{"formula": "Zn2CaP2", "sg": "P-3m1", "case": "+2% biaxial strain in the (0001) plane, other dimensions held", "xc": "SCAN", "electron effective mass [m0]": 0.32}
{"formula": "NbYO4", "sg": "P21/c", "case": "-1.5% biaxial strain in the (100) plane", "xc": "r2SCAN", "remark": "doubtful", "electron effective mass [m0]": 0.70}
{"formula": "Tl2TeCl6", "sg": "Fm-3m", "case": "+2% uniaxial strain along [001]", "xc": "GLLB-SC", "electron effective mass [m0]": 0.51}
{"formula": "Ti2PbSiO8", "sg": "P3m1", "case": "at 4 GPa", "xc": "rVV10", "electron effective mass [m0]": 0.86}
{"formula": "AlGaSrTe4", "sg": "I222", "xc": "PBE", "electron effective mass [m0]": 0.25}
{"formula": "Mn2Sr3O8", "sg": "R-3m", "xc": "PBEsol", "electron effective mass [m0]": 1.61}
{"formula": "InScSe2Te", "sg": "R3m", "xc": "PBE+D3(BJ)", "remark": "doubtful: the gap is so narrow that the bands may be inverted", "electron effective mass [m0]": 0.41}
{"formula": "Mg3ZnS3Se", "sg": "Pmm2", "case": "-3% biaxial strain in the (001) plane", "xc": "PW91", "electron effective mass [m0]": 0.23}